Calculated properties

Ra2SiS4 (P21/m) was studied in r2SCAN meta-GGA, where its volumetric mass density equals 4.95 g/cc, its decomposition energy (negative if stable) equals 5 meV/atom and its E_coh equals 4.61 eV per atom. Within DFT-LDA, AlRh5V6O24 (C2/m) is found to have a volumetric mass density of 5.00 g/cc. Within r2SCAN meta-GGA, ScCu2GeSi (P4/mmm, No. 123) is found to have a magnetic moment of 0.00 μB per atom. Within counterpoise-corrected MP2/CBS with CCSD(T) correction for pairs, the (HF)(H2O)(CH3OH) model is found to have a nonadditive fraction of the interaction energy of 16.5 % and a BE of the weakest-bound monomer of 44.6 kJ/mol. Within VASP (PBEsol), Ge, doped with 10^20 cm⁻³ B, grown at 900 °C is found to have a log₁₀(p/cm⁻³) of 20.00, a log10 of the solubility limit in cm⁻³ of 19.72 and a dopant chemical potential relative to saturation of 0.113 eV. MgGa2GeO6 (R3, No. 146) was studied in r2SCAN+rVV10, where its computed lowest direct bandgap equals 3.84 eV. tungsten boride (W7B2) (Cmmm, No. 65) was studied in r2SCAN meta-GGA, where its formation enthalpy equals -0.16 eV per atom. Within DFT (PBE), cesium lanthanum gold silicide (CsLa2Au3Si3) (P-6m2, No. 187) is found to have a computed E_gap of 0.00 eV. Within B3LYP-D3(BJ) saddle energies with OrbMol vibrations in transition-state theory, GeHF2(NEt2), 450 °C is found to have a log10 selectivity towards oxide of 1.99. Zr in a dilute Cu–Zr alloy at 750 °C and −1.5 GPa was studied in our DFT code (LDA) (remark: positive pressure is hydrostatic tension), where its exchange barrier E_ex equals 0.137 eV, its Ω_rel of the solute equals 11.5 Å3, its attempt frequency Γ_0 equals 4.95 THz and its log10 impurity diffusivity [cm^2/s] equals -10.62. Within DFT (PBEsol), the Si(111) surface with 2/3 ML H and 1/3 ML OH is found to have an energy change upon grafting of -0.154 eV per site. The (201) surface of ZrVP (Pnma) was studied in r2SCAN meta-GGA, where its E_surf equals 2.45 J/m^2. Ca(OH)I (Pnma) was studied in G0W0 with the Bethe-Salpeter equation (from r2SCAN), where its computed optical band gap (G0W0-BSE) equals 5.73 eV, its energy of the lowest-lying direct excitonic state at the G₀W₀+BSE level equals 5.73 eV and its computed binding energy of the exciton associated with the optical gap equals 0.41 eV. Within VASP (PBEsol with hybrid band edges), 10^17.5 cm⁻³ Mg-doped CuAlO2 from growth at 1100 °C, Cu share 1 and anion share 1 is found to have a dopant chemical potential relative to saturation of -0.874 eV. Within r2SCAN meta-GGA, AlOF (P21/c) is found to have a magnetic moment of 0.00 μB per atom. Within DFT (PBE), intermetallic CaGdPd (P-62m, No. 189) is found to have a mean atomic volume of 27.1 Å³ per atom.